Computed values

Task: estimate the a collision-limit estimate on ωB97M-V//PBE0-D3(BJ) with Lindemann falloff result for the gas-phase reaction BHBr2 → BHBr + Br (remark: not checked against measurements).
Answer: log10 of an upper bound on the rate constant in s⁻¹ at 300 °C, in 100 Pa of N₂ -26.2

Q: What does a collision-limit estimate on PBE0-D3(BJ) with Lindemann falloff give for the gas-phase reaction Al(CH3CH(CH2)CH3)Cl2 → Al(CH3CHCH2)Cl2 + CH3 (remark: not checked against measurements)?
A: The log10 of an upper bound on the rate constant in s⁻¹ at 300 °C, in 100 Pa of N₂ is -9.8.

Task: estimate the a collision-limit estimate on ωB97M(2)//PBE0-D3(BJ) with Lindemann falloff result for the gas-phase reaction Al(CH3)2Cp → Al(CH3)Cp + CH3 (remark: not checked against measurements).
Answer: log10 of an upper bound on the rate constant in s⁻¹ at 300 °C, in 100 Pa of N₂ -11.8

Task: estimate the a collision-limit estimate on PBE0-D3(BJ) with Lindemann falloff result for the gas-phase reaction cyclo[C(O)CH2CHCHCHCHCHCH] → cyclo[C(O)CH2CHCHCHCHCCH] + H (remark: not checked against measurements; a species has a lower, rearranged form).
Answer: log10 of an upper bound on the rate constant in s⁻¹ at 300 °C, in 100 Pa of N₂ -18.7

Task: estimate the a collision-limit estimate on CCSD(T)//PBE0-D3(BJ) with Lindemann falloff result for the gas-phase reaction Ru(CH2CHCHCH2)(CO)3 → Ru(CH2CHCHCH2)(CO)2 + CO (remark: not checked against measurements).
Answer: log10 of an upper bound on the rate constant in s⁻¹ at 300 °C, in 100 Pa of N₂ 3.5

Q: What does transition-state theory on CCSD(T)//PBE0-D3(BJ) with Lindemann falloff give for the gas-phase reaction Al(Me-amd)I2 → Al(CH3)I2 + CH3NCNCH3 (Me-amd: N,N'-dimethylacetamidinate) (remark: the same calculation in ωB97M-V missed its lab check on main-group rates; the saddle lies below the separated products; a bond opens before this saddle, over an unknown barrier)?
A: The log10 of an upper bound on the rate constant in s⁻¹ at 300 °C, in 100 Pa of N₂ is -10.2.

Task: estimate the a collision-limit estimate on CCSD(T)//PBE0-D3(BJ) with Lindemann falloff result for the gas-phase reaction Si3H8 → SiH3SiH2 + SiH3 (remark: not checked against measurements).
Answer: log10 of an upper bound on the rate constant in s⁻¹ at 300 °C, in 100 Pa of N₂ -9.6

Q: What does a collision-limit estimate on PBE0-D3(BJ) with Lindemann falloff give for the gas-phase reaction WOI2 → WI2 + O (remark: not checked against measurements)?
A: The log10 of an upper bound on the rate constant in s⁻¹ at 300 °C, in 100 Pa of N₂ is -49.9.

Task: estimate the a collision-limit estimate on ωB97M-V//PBE0-D3(BJ) with Lindemann falloff result for the gas-phase reaction cyclo[C(CH2CH3)(SiI3)CHCHCHCH] → EtCp + SiI3 (remark: not checked against measurements).
Answer: log10 of an upper bound on the rate constant in s⁻¹ at 300 °C, in 100 Pa of N₂ -4.0

Task: estimate the a collision-limit estimate on ωB97M-V//PBE0-D3(BJ) with Lindemann falloff result for the gas-phase reaction Rh(EtCp)(cod) → Rh(EtCp) + cod (cod: 1,5-cyclooctadiene) (remark: not checked against measurements; unsure, as CCSD(T) disagrees; the products need a change of spin).
Answer: log10 of an upper bound on the rate constant in s⁻¹ at 300 °C, in 100 Pa of N₂ -9.0

Task: estimate the a collision-limit estimate on PBE0-D3(BJ) with Lindemann falloff result for the gas-phase reaction ZrCpCl3 → ZrCl3 + Cp (remark: not checked against measurements).
Answer: log10 of an upper bound on the rate constant in s⁻¹ at 300 °C, in 100 Pa of N₂ -17.9

Task: estimate the a collision-limit estimate on PBE0-D3(BJ) with Lindemann falloff result for the gas-phase reaction Al(CH3CH(CH2)CH3)2(CH3) → Al(CH3CH(CH2)CH3)2 + CH3 (remark: not checked against measurements).
Answer: log10 of an upper bound on the rate constant in s⁻¹ at 300 °C, in 100 Pa of N₂ -12.5

Q: What does a collision-limit estimate on CCSD(T)//PBE0-D3(BJ) with Lindemann falloff give for the gas-phase reaction SiI3OCH3 → SiI2OCH3 + I (remark: not checked against measurements)?
A: The log10 of an upper bound on the rate constant in s⁻¹ at 300 °C, in 100 Pa of N₂ is -9.5.

Task: estimate the a collision-limit estimate on r2SCAN-D4//PBE0-D3(BJ) with Lindemann falloff result for the gas-phase reaction CH3CH2CCH → CH3CHCCH + H (remark: not checked against measurements).
Answer: log10 of an upper bound on the rate constant in s⁻¹ at 300 °C, in 100 Pa of N₂ -13.3

Task: estimate the a collision-limit estimate on PBE0-D3(BJ) with Lindemann falloff result for the gas-phase reaction Al(acac)I2 → Al(CH3C(O)CHC(CH2)O)I2 + H (acac: acetylacetonate) (remark: not checked against measurements).
Answer: log10 of an upper bound on the rate constant in s⁻¹ at 300 °C, in 100 Pa of N₂ -17.5

Task: estimate the a collision-limit estimate on PBE0-D3(BJ) with Lindemann falloff result for the gas-phase reaction CH3C(CH3)NCCH → CH3CNCCH + CH3 (remark: not checked against measurements).
Answer: log10 of an upper bound on the rate constant in s⁻¹ at 300 °C, in 100 Pa of N₂ -16.0